When an O atom (bonded to 4 In and 1 Zn; 2.74 Å from the defect) at an O vacancy holding one H (charge -1; as H on metal; the missing O was bonded to 2 In and 1 Ga; nearest metals Ga at 1.5 Å, In at 1.8 Å, In at 2.3 Å, Zn at 3.1 Å and Zn at 3.2 Å) in a-InGaZnO4 obtained at a quenching rate of 3 K ps⁻¹ is calculated with HSE06 on r2SCAN geometries (remark: such values missed their lab check; a learned potential made the glass; it may ionize in a larger cell; metals trap two of the electrons, and in HSE06 such forms are almost never as stable as charge +1), the quadrupole coupling C_Q of ¹⁷O is 2.85 MHz.
We ran LAK on r2SCAN geometries on an O atom (bonded to 1 In, 1 Ga and 1 Zn; 2.25 Å from the defect) at an O vacancy holding two H (charge +2; as one H on metal and a hydroxyl; the missing O was bonded to 1 Ga and 3 Zn; nearest metals Ga at 1.8 Å, Zn at 2.1 Å, Zn at 2.3 Å, Zn at 2.8 Å and Zn at 3.3 Å) in amorphous InGaZnO_x (In/Ga/Zn molar ratio 1/3/6) (remark: such values missed their lab check; a learned potential made the glass; the structure isn't a minimum in HSE06) and found that its quadrupole coupling C_Q of ¹⁷O is 3.51 MHz.
When an O atom (bonded to 2 In and 1 Ga; 2.85 Å from the defect) at an O vacancy holding one H (charge +1; as H on metal; the missing O was bonded to 2 In and 1 Ga; nearest metals Ga at 1.6 Å, In at 2.1 Å, In at 2.9 Å, In at 3.1 Å and Ga at 3.2 Å) in amorphous InGaZnO_x (In/Ga/Zn molar ratio 4/2/3) is calculated with r2SCAN (remark: such values missed their lab check; a learned potential made the glass), the quadrupole coupling C_Q of ¹⁷O is 4.35 MHz and the field-gradient asymmetry η is 0.38.
We ran LAK on r2SCAN geometries on an O atom (bonded to 3 Ga at 1.85 to 2.08 Å) in amorphous In-Ga oxide (In:Ga = 1:1) (defect-free, quenched sample 1) (remark: such values missed their lab check; a learned potential made the glass) and found that its quadrupole coupling C_Q of ¹⁷O is 5.07 MHz.
When an O atom (bonded to 2 In and 2 Zn; 2.85 Å from the defect) at an O vacancy holding one H (charge -1; as H on metal; the missing O was bonded to 3 In and 1 Zn; nearest metals Ga at 1.7 Å, In at 1.7 Å, In at 2.5 Å, In at 2.9 Å and Zn at 3.2 Å) in amorphous InGaZnO_x (In/Ga/Zn molar ratio 4/1/1) is calculated with HSE06 on r2SCAN geometries (remark: such values missed their lab check; a learned potential made the glass; metals trap two of the electrons, and in HSE06 such forms are almost never as stable as charge +1), the quadrupole coupling C_Q of ¹⁷O is 2.00 MHz.
We ran r2SCAN on an O atom (bonded to 3 Ga; 2.80 Å from the defect) at interstitial H (charge -1; as a hydroxyl; nearest metals Ga at 2.5 Å, Ga at 2.6 Å, Ga at 2.6 Å, In at 2.7 Å and Ga at 3.4 Å) in amorphous In-Ga-Zn oxide (In:Ga:Zn = 1:2:1) (remark: such values missed their lab check; a learned potential made the glass; metals trap two of the electrons, and in HSE06 such forms are almost never as stable as charge +1; includes a lasting rearrangement of the glass) and found that its quadrupole coupling C_Q of ¹⁷O is 4.27 MHz and its field-gradient asymmetry η is 0.65.
We ran r2SCAN with semicore states on an O atom (bonded to 3 In and 1 Zn at 1.98 to 2.25 Å) in amorphous InGaZnO_x (In/Ga/Zn molar ratio 2/1/3) (undefected host, quenched structure no. 1) (remark: such values missed their lab check; a learned potential made the glass) and found that its quadrupole coupling C_Q of ¹⁷O is 3.08 MHz.
When an O atom (bonded to 3 In and 1 Zn; 3.94 Å from the defect) at interstitial H (charge -1; as a hydroxyl; nearest metals Zn at 2.4 Å, Zn at 2.5 Å, In at 2.5 Å, In at 2.6 Å and In at 2.7 Å) in amorphous indium-zinc oxide (1:1 In:Zn) is calculated with HSE06 on r2SCAN geometries (remark: such values missed their lab check; a learned potential made the glass; it may ionize in a larger cell; metals trap two of the electrons, and in HSE06 such forms are almost never as stable as charge +1; includes a lasting rearrangement of the glass), the quadrupole coupling C_Q of ¹⁷O is 2.83 MHz.
We ran LAK on r2SCAN geometries on an O atom (neighbours Ga at 1.86 Å (which has 4 O), Zn at 2.02 Å (4 O), Zn at 2.10 Å (4 O), In at 2.34 Å (5 O); 2.66 Å from the defect) at interstitial H (charge -1; as H on metal; nearest metals Ga at 1.7 Å, In at 1.9 Å, Zn at 2.7 Å, In at 3.1 Å and Zn at 3.2 Å) in amorphous InGaZnO_x (In/Ga/Zn molar ratio 1/1/2) (remark: such values missed their lab check; a learned potential made the glass; usually not the lowest form at this charge; the sign means little, as η is near 1) and found that its quadrupole coupling C_Q of ¹⁷O is 2.05 MHz and its field-gradient asymmetry η is 0.80.
When an O atom (bonded to 4 In at 2.17 to 2.24 Å) in amorphous InGaZnO_x (In/Ga/Zn molar ratio 2/1/1) (undefected host, quenched structure no. 3) is calculated with LAK on r2SCAN geometries (remark: such values missed their lab check; a learned potential made the glass), the quadrupole coupling C_Q of ¹⁷O is 2.31 MHz.
We ran HSE06 on r2SCAN geometries on an O atom (bonded to 2 In and 2 Zn; 3.01 Å from the defect) at an O vacancy holding one H (charge -1; as H on metal; the missing O was bonded to 2 In, 1 Ga and 1 Zn; nearest metals Ga at 1.9 Å, Zn at 1.9 Å, In at 2.1 Å, In at 2.3 Å and In at 3.7 Å) in amorphous InGaZnO_x (In/Ga/Zn molar ratio 3/1/2) (remark: such values missed their lab check; a learned potential made the glass; metals trap two of the electrons, and in HSE06 such forms are almost never as stable as charge +1) and found that its quadrupole coupling C_Q of ¹⁷O is 2.34 MHz.
We ran r2SCAN on an O atom (bonded to 4 In at 2.10 to 2.27 Å) in a-In2O3 (undefected host, quenched structure no. 2) (remark: such values missed their lab check; a learned potential made the glass) and found that its quadrupole coupling C_Q of ¹⁷O is 1.56 MHz and its field-gradient asymmetry η is 0.85.
When an O atom (bonded to 3 Ga; 3.06 Å from the defect) at an O vacancy (charge 0; the missing O was bonded to 3 Ga; nearest metals Ga at 1.4 Å, Ga at 1.6 Å, Ga at 2.1 Å, Ga at 3.0 Å and Ga at 3.4 Å) in a-Ga2O3 is calculated with r2SCAN (remark: such values missed their lab check; a learned potential made the glass), the quadrupole coupling C_Q of ¹⁷O is 5.94 MHz and the field-gradient asymmetry η is 0.41.
When an O atom (bonded to 2 In and 1 Ga; 3.89 Å from the defect) at an O vacancy (charge 0; the missing O was bonded to 1 In and 2 Ga; nearest metals Ga at 1.5 Å, Ga at 1.6 Å, In at 2.7 Å, Zn at 3.3 Å and In at 3.5 Å) in amorphous InGaZnO_x (In/Ga/Zn molar ratio 1/3/2) is calculated with HSE06 on r2SCAN geometries (remark: such values missed their lab check; a learned potential made the glass), the quadrupole coupling C_Q of ¹⁷O is 5.93 MHz.
We ran LAK on r2SCAN geometries on an O atom (bonded to 2 In and 2 Zn; 3.29 Å from the defect) at interstitial H (charge -1; as H on metal; nearest metals Zn at 1.7 Å, Zn at 1.7 Å, In at 2.7 Å, In at 3.0 Å and Zn at 3.0 Å) in amorphous indium-zinc oxide (1:5 In:Zn) (remark: such values missed their lab check; a learned potential made the glass; usually not the lowest form at this charge) and found that its quadrupole coupling C_Q of ¹⁷O is 2.17 MHz.
When an O atom (bonded to 2 Ga and 1 Zn; 3.68 Å from the defect) at an O vacancy holding one H (charge +1; as H on metal; the missing O was bonded to 2 Ga and 1 Zn; nearest metals Ga at 1.8 Å, Zn at 2.0 Å, Ga at 2.5 Å, Zn at 3.1 Å and Ga at 3.3 Å) in amorphous gallium-zinc oxide (2:1 Ga:Zn) is calculated with LAK on r2SCAN geometries (remark: such values missed their lab check; a learned potential made the glass), the quadrupole coupling C_Q of ¹⁷O is 4.66 MHz.